First-principles data

Calculations on the band of the torsion of OH bonded to Si (the 3rd highest in wavenumber of 3 such; one mode per cell) at the reacting site after the step Si-O-H* + HfCl4 → Si-O-HfCl3* + HCl (earlier: SiCl4 binds at O-H and loses Cl as HCl, then H2O replaces the grafted group's Cl with OH, releasing HCl (three times)) on Q³ α-cristobalite SiO2(101) surface (4.9 SiOH nm⁻²) (simulation cell of 1.6 nm²) with r²SCAN+rVV10 (remark: not checked against measurements; the product may have lower forms; less sure, as it couples to atoms that were held) yield an infrared intensity I_⊥ (per cell, field perpendicular to the surface plane) of 10 km/mol.